Simulation summary

interstitial O near the Si(111)/SiO$_2$ interface, d = 6.2 Å from interface 1 into the a-SiO$_2$, q = 0: bonded to 2 Si, q = -2: bonded to 2 Si, Fermi level at the valence-band maximum of Si, relative to O$_2$ molecules by DFT-r2SCAN (remark: one site in one model; includes a wider rearrangement of the stack; not converged with the cell's size; its depth differs with its charge; not checked against measurements) -> formation energy (charge -2) 1.47 eV
CH$_3$CHI on CH$_2$CHCH$_2$/Ir(111) at a precoverage of 2.9 CH$_2$CHCH$_2$/nm², surface cell area 1.03 nm² by RPBE//rev-vdW-DF2 (remark: the same calculation in rev-vdW-DF2 missed its lab check on clean surfaces) -> formation energy (against CH4(g), HI(g) and H2(g)) 2.90 eV
CH$_2$ on Ru(0001) with 1.9 chd nm⁻² preadsorbed, 1.59 nm² cell, chd: 1,3-cyclohexadiene by optB88-vdW//rev-vdW-DF2 (remark: the same calculation in rev-vdW-DF2 missed its lab check on clean surfaces) -> formation energy (against CH4(g) and H2(g)) 0.66 eV
Ti(CH$_3$)Cl$_2$* on Si/Ti-terminated Ti$_5$Si$_3$(0001) by RPBE//rev-vdW-DF2 (remark: the same calculation in rev-vdW-DF2 missed its lab check; the program warned about an electronic state) -> formation energy (against Ti(s), CH4(g), HCl(g) and H2(g)) -3.60 eV
CH$_3$C on Al-terminated D0₂₃-ZrAl$_3$(110) by rev-vdW-DF2 (remark: this method missed its lab check) -> formation energy (against CH4(g) and H2(g)) 1.97 eV
O vacancy near the interface of amorphous HfO$_2$ on single-layer MoS$_2$, HfO$_2$ (amorphous), 3.0 Å in from interface 2, site with hafnium coordination 4, μ$_e$ at the valence band top of MoS$_2$ (monolayer), energy referred to O$_2$ molecules by HSE06+D3(BJ) (remark: one site in one model; a nearby site is lower; a lower state of another sort isn't counted; a lower structure may be missing; not checked against measurements) -> formation energy (charge +2) 1.03 eV
SiH$_3$SiH$_2$ on the CH$_2$CHCH$_2$-modified NiSi$_2$(111) slab (silicon termination, initial CH$_2$CHCH$_2$ surface density 5.2 per nm²), surface cell area 1.15 nm² by optB88-vdW//rev-vdW-DF2 (remark: the same calculation in rev-vdW-DF2 missed its lab check on clean surfaces; the surface itself rearranges; the layer rearranges into a higher form than its reference, and a lower one may exist; the layer has a lower arrangement that the search missed; the search may have missed a lower arrangement of the layer) -> formation energy (against SiH4(g) and H2(g)) 0.10 eV, change in adsorption energy from the clean surface (positive if weaker) 0.85 eV
O vacancy near the interface of amorphous SiO$_2$ on single-layer MoS$_2$, SiO$_2$ (amorphous), 3.2 Å in from interface 2, site with silicon coordination 2, μ$_e$ at the valence band top of MoS$_2$ (monolayer), energy referred to O$_2$ molecules by HSE06+D3(BJ) (remark: one site in one model; not checked against measurements) -> formation energy (charge +1) 6.80 eV, formation energy (charge 0) 5.79 eV
atomic Si adsorbed on Si-terminated tetragonal WSi2(112) precovered with 14.5 O per nm², surface cell area 1.24 nm² by RPBE//rev-vdW-DF2 (remark: the same calculation in rev-vdW-DF2 missed its lab check on clean surfaces; the surface itself rearranges; the layer rearranges into a lower form than its reference; may include a further rebuilding of the surface) -> formation energy (against SiH4(g) and H2(g)) -0.35 eV, change in adsorption energy from the clean surface (positive if weaker) -0.40 eV
interstitial O near the interface of amorphous Al2O3 on amorphous InGa3Zn2O8, 3.6 Å into the amorphous Al2O3 from interface 1, bonded to 1 Al + 1 O at charge +1, bonded to 4 Al at charge -2, Fermi level at the VBM of amorphous InGa3Zn2O8, against O2 molecules by DFT-r2SCAN (remark: one site in one model; not checked against measurements) -> formation energy (charge +1) 0.95 eV, formation energy (charge 0) 1.04 eV, formation energy (charge -1) 2.16 eV, formation energy (charge -2) 3.59 eV
SiH3SiHSiH3 adsorbed on Si-terminated MnP-type RhSi(011) (axes b < a < c) precovered with 12.6 Si per nm², 1.58 nm² cell by RPBE//rev-vdW-DF2 (remark: the same calculation in rev-vdW-DF2 missed its lab check on clean surfaces; the search may have missed a lower arrangement of the layer) -> formation energy (against SiH4(g) and H2(g)) -0.07 eV
CH$_3$O adsorbed on I-precovered Mo(110) with 5.3 I atoms per nm², surface cell area 1.12 nm² by RPBE//rev-vdW-DF2 (remark: the same calculation in rev-vdW-DF2 missed its lab check on clean surfaces; the layer rearranges into a higher form than its reference, and a lower one may exist) -> formation energy (against CH4(g), H2O(g) and H2(g)) 1.03 eV, change in adsorption energy from the clean surface (positive if weaker) 0.72 eV
Al(N(CH3)2)3Cl adsorbed on Al-terminated Ni2Al3(10-11) by RPBE//rev-vdW-DF2 (remark: the same calculation in rev-vdW-DF2 missed its lab check) -> formation energy (against Al(s), CH4(g), NH3(g), HCl(g) and H2(g)) 3.95 eV
H interstitial at Si$_3$N$_4$/polar GaN interfaces, at 2.7 Å from interface 1 into amorphous Si$_3$N$_4$ (GaN (0001), Ga face, against Si$_3$N$_4$), q = +2: bonded to 1 N, q = -1: bonded to 1 Si, E$_F$ at the VBM of GaN, relative to the isolated H$_2$ molecule by DFT-HSE06 (remark: one site in one model; the H stays a proton, with its electrons on the stack's own atoms; not checked against measurements) -> formation energy (charge 0) 0.73 eV
interstitial O in amorphous In-Ga-Zn oxide (In:Ga:Zn = 5:1:3), at a site where it rests at charge 0 as a peroxide ion, with O bonded to Zn at 2.03 Å, In at 2.18 Å, In at 2.65 Å, and O bonded to In at 2.10 Å, In at 2.16 Å, Fermi level at the conduction band minimum, against ½O2 by DFT-HSE06 (remark: a learned potential made the glass; not checked against measurements, and a related check on crystals missed; one site in one model) -> formation energy (charge -2) -0.33 eV
carbon in place of silicon close to where SiO$_2$ meets the polar surfaces of the 4H polytype of SiC, 1.3 Å into the amorphous SiO2 from interface 2, the C face, (000-1), of 4H-SiC against SiO2, at a site bonded to 4 O, Fermi level at the VBM of 4H-SiC, against graphite and Si by DFT-r2SCAN (remark: one site in one model; involves a charge that breaks a bond of the interface's own; not checked against measurements) -> formation energy (charge -1) 8.46 eV
HCO adsorbed on Si-terminated ZrSi2(021) (axes c < a < b) by optB88-vdW//rev-vdW-DF2 (remark: the same calculation in rev-vdW-DF2 missed its lab check) -> formation energy (against CH4(g), H2O(g) and H2(g)) 1.08 eV
Ru(CH$_3$NC(CH$_3$)NCH$_2$) adsorbate on the RuAl(110) slab with a terminating layer of Al and Ru by RPBE//rev-vdW-DF2 (remark: the same calculation in rev-vdW-DF2 missed its lab check) -> formation energy (against Ru(s), CH4(g), NH3(g) and H2(g)) 6.39 eV
Cu(P(CH3)3)Cp adsorbed on Al/Cu-terminated η2-CuAl(001) (axes b < c < a) by rev-vdW-DF2 (remark: this method missed its lab check) -> formation energy (against Cu(P(CH3)3)Cp(g)) -1.92 eV, formation energy (against Cu(s), CH4(g), PH3(g) and H2(g)) 5.79 eV
CH2CH(O)CCH adsorbed on Rh(100) by r2SCAN+rVV10//rev-vdW-DF2 (remark: the same calculation in rev-vdW-DF2 missed its lab check) -> formation energy (against CH4(g), H2O(g) and H2(g)) 4.18 eV
adsorbed atomic H on Al/Sc-terminated, (111)-oriented Al$_3$Sc predosed with Sc to a coverage of 6.9 × 10¹⁴ adatoms/cm², surface cell area 1.16 nm² by r2SCAN+rVV10//rev-vdW-DF2 (remark: the same calculation in rev-vdW-DF2 missed its lab check on clean surfaces; the program warned about an electronic state) -> formation energy (against H2(g)) -1.26 eV, change in adsorption energy from the clean surface (positive if weaker) -0.76 eV
SiH2Cl adsorbed on Si-terminated CoSi2(111) precovered with 9.0 Cl per nm², 1.12 nm² cell by rev-vdW-DF2 (remark: this method missed its lab check on clean surfaces; may include a further rebuilding of the surface) -> formation energy (against SiH4(g), HCl(g) and H2(g)) -0.28 eV, change in adsorption energy from the clean surface (positive if weaker) 1.47 eV
SiH$_3$ adsorbate on the silicon-terminated (10$\bar{1}$2) face of NbSi$_2$ already covered by 13.7 additional silicon atoms per square nanometer, surface cell area 1.53 nm² by r2SCAN+rVV10//rev-vdW-DF2 (remark: the same calculation in rev-vdW-DF2 missed its lab check on clean surfaces; the layer has a lower arrangement that the search missed) -> formation energy (against SiH4(g) and H2(g)) -0.76 eV, change in adsorption energy from the clean surface (positive if weaker) 0.22 eV
As on the Si site near the interface of Si$_4$O$_5$N$_2$ on Si(001), 1.6 Å into the amorphous Si4O5N2 from interface 2, at a site bonded to 1 N + 3 O, Fermi level at the VBM of Si, against grey As and Si by DFT-HSE06 (remark: one site in one model; includes a wider rearrangement of the stack; not checked against measurements) -> formation energy (charge 0) 4.75 eV, formation energy (charge -1) 5.86 eV
SiH$_3$SiH$_2$SiH$_2$ adsorbed on the CO-precovered (3.4 nm⁻²), Co/Si-terminated CoSi(100) surface, surface cell area 1.17 nm² by optB88-vdW//rev-vdW-DF2 (remark: the same calculation in rev-vdW-DF2 missed its lab check on clean surfaces; an adsorbate has partly split) -> formation energy (against SiH4(g) and H2(g)) -2.42 eV
SiH$_2$Cl on the Ni-terminated (100) surface of δ-Ni$_2$Si (axes b < a < c) bearing 2.9 PF$_3$ species per nm², surface cell area 1.05 nm² by r2SCAN+rVV10//rev-vdW-DF2 (remark: the same calculation in rev-vdW-DF2 missed its lab check on clean surfaces; the layer rearranges into a higher form than its reference, and a lower one may exist) -> formation energy (against SiH4(g), HCl(g) and H2(g)) -2.72 eV, change in adsorption energy from the clean surface (positive if weaker) 0.34 eV
SiH$_3$SiH$_2$ adsorbed on Si-terminated IrSi(011) (axes b < a < c) precovered with 7.6 Si per nm², surface cell area 1.57 nm² by rev-vdW-DF2 (remark: this method missed its lab check on clean surfaces) -> formation energy (against SiH4(g) and H2(g)) -0.86 eV
Hf(cyclo[CCHCHCHCH])Cp(NH) adsorbed on Hf/N-terminated HfN(100) by optB88-vdW//rev-vdW-DF2 (remark: the same calculation in rev-vdW-DF2 missed its lab check) -> formation energy (against Hf(s), CH4(g), NH3(g) and H2(g)) 6.30 eV
Rh(C$_2$H$_4$) adsorbed on the Al(CH$_3$)-precovered (4.0 nm⁻²), Al/Rh-terminated RhAl(110) surface, surface cell area 1.01 nm² by rev-vdW-DF2 (remark: this method missed its lab check on clean surfaces) -> formation energy (against Rh(s), CH4(g) and H2(g)) 0.67 eV, change in adsorption energy from the clean surface (positive if weaker) -1.33 eV
O interstitial in amorphous In-Ga-Zn-O (In:Ga:Zn = 2:1:2), at a site where it rests at charge 0 as a peroxide ion, with O bonded to Ga at 1.97 Å, In at 2.24 Å, and O bonded to Zn at 1.98 Å, Zn at 2.00 Å, Zn at 2.43 Å, Fermi level at the conduction band minimum, against ½O2 by HISS (remark: a learned potential made the glass; not checked against measurements, and a related check on crystals missed; one site in one model; includes a lasting rearrangement of the glass) -> formation energy (charge 0) 0.81 eV
interstitial H near the amorphous Al$_2$O$_3$/β-Ga$_2$O$_3$($\bar{2}$01) interface, 4.2 Å into the amorphous Al2O3 from interface 2, bonded to 1 O at charge +1, bonded to 2 Al at charge -1, Fermi level at the VBM of β-Ga2O3, against H2 molecules by HISS (remark: one site in one model; not checked against measurements) -> formation energy (charge +1) -4.74 eV, formation energy (charge 0) 2.48 eV
interstitial O near the interface of Al2O3 on cation-terminated In0.5Ga0.5As(001), 9.0 Å into the In0.5Ga0.5As from interface 2, the lower cation-terminated (001) face of In0.5Ga0.5As against Al2O3, bonded to 1 As + 1 Ga at charge 0, bonded to 2 Ga + 2 In at charge -2, Fermi level at the VBM of In0.5Ga0.5As, against O2 molecules by DFT-r2SCAN (remark: one site in one model; its depth differs with its charge; not checked against measurements) -> formation energy (charge -2) 0.37 eV